Calculated properties

| Compound | Space group | Theory | Result | observed |
|---|---|---|---|---|
| ZnSiAs2 | P-42c | DFT-HSE06 | calculated direct band gap 1.20 eV; density ρ 4.67 g cm⁻³; energy relative to the most stable decomposition products 27 meV atom⁻¹ | ZnSiAs2 (chalcopyrite, I-42d): smallest direct gap 2.13 eV (300 K, A transition, pseudodirect material), density 4.7 g/cm³ |
| NaYMo$_{2}$O$_{8}$ | I$\bar{4}$ | DFT-HSE06 | calculated direct band gap 4.84 eV; density ρ 4.70 g cm⁻³; energy relative to the most stable decomposition products 17 meV atom⁻¹ | - |
| Ta$_{2}$O$_{3}$F$_{4}$ | Cmcm | DFT-HSE06 | calculated direct band gap 4.76 eV; calculated fundamental gap including spin–orbit effects 4.71 eV; density ρ 6.04 g cm⁻³ | - |
| rock-salt CrN | Fm$\bar{3}$m | DFT-HSE06 | calculated direct band gap 1.87 eV | - |